When an ordered monolayer of the alkene C13H27N (Si-H* + R-CH=CH2 → Si-CH2CH2R*, R = 11-aminoundecyl) on Si(111), with one H on each top Si atom is calculated with rev-vdW-DF2 (remark: this kind of calculation missed its lab check), the grafting density σ with minimum energy per molecule (σ = 3.13, 3.91 or 5.21) is 3.91 molecules/nm².
When the adsorbed product of the step WF6 → WF5* + F* on Ru(0001) surface with a 1/4 ML p(2×2) oxygen adlayer in hcp hollow sites (surface coverage 0.99 nm⁻²) is calculated with r2SCAN on r2SCAN+rVV10 geometries (remark: the product may have lower forms), the work function after adsorption is 5.87 eV.
When AlCl3/Al3Ta(110) (Al termination, N(CH3)2 precoverage 3.6 nm⁻²) (cell cross-section 1.4 nm^2) is calculated with optB88-vdW//rev-vdW-DF2 (remark: the same calculation in rev-vdW-DF2 missed its lab check on clean surfaces), the adsorption energy (negative values indicate binding) is -1.82 eV and the weakening of adsorption relative to the clean surface (positive if weaker) is 0.48 eV.
When Zn2SnO4 (P4122) doped to 1.5×10²¹ cm⁻³ with Si on the Sn sublattice (12.5% of sites) (periodic dopants in the neutral charge state, lattice vectors of the r2SCAN-relaxed undoped host, spin-orbit effects omitted) is calculated with TASK on r2SCAN geometries (remark: not checked against measurements), the doping-induced shift of the lowest sublevel of the split valence band edge is -0.004 eV, the spectral weight in the lowest-energy level arising from valence band edge splitting is 73 %, the change in energy with doping of the next-to-lowest level arising from valence band edge splitting is 0.131 eV and the share of the valence-band-edge spectral weight in the second-lowest split level is 22 %.